First-principles data

Ge2Mo4Si2YZr2 [Immm] by r2SCAN meta-GGA → volumetric mass density 7.35 g/cc, energy relative to the most stable decomposition products 63 meV/atom, atomization energy per atom 5.62 eV/atom, electronic DOS g(EF) 0.61 per eV per atom
Hf4O16TiZr3 [P1] by r2SCAN meta-GGA → volumetric mass density 8.04 g/cc, atomization energy per atom 7.54 eV/atom
CsSc2Zr2N5 [P21/m] by r2SCAN meta-GGA → volumetric mass density 5.08 g/cc, energy relative to the most stable decomposition products 34 meV/atom, atomization energy per atom 6.11 eV/atom
Co2F9I5IrP3 [C2] by r2SCAN meta-GGA → volumetric mass density 3.83 g/cc, energy relative to the most stable decomposition products 17 meV/atom, atomization energy per atom 3.72 eV/atom